Simulation summary

Crystal, Symmetry, System, Theory, Result
BiScTe3, "R3m, #160", -, hybrid DFT (HSE06), theoretical lowest direct bandgap 1.47 eV
Fe4CoSiB2 (111), "I4/mcm, #140", -, DFT (r2SCAN), surface energy γ 2.37 J/m^2
MnGaSi, "I4/mmm, #139", -, DFT (r2SCAN), mean atomic volume 13.2 A^3/atom
Fe2Co13, P-1, (-113) surface, DFT (r2SCAN), r2SCAN molecular adsorption energy of NH3 -0.96 eV